DFT results

crystal & method & remark & sum of migration energy along [1-10] and any defect formation energy [eV] & sum of migration energy along [11-4] and any defect formation energy [eV] & minimum activation energy over directions, referenced to bulk diffusion [eV] & lowest grain-boundary diffusion activation energy relative to bulk, including the segregation energy [eV] \\
\hline
diffusion of S along the Σ9 (221)[1-10] symmetric tilt grain boundary of fcc Cu & PBEsol & the same calculation in r2SCAN missed its lab check & 0.70 & 1.11 & -0.92 & -1.61 \\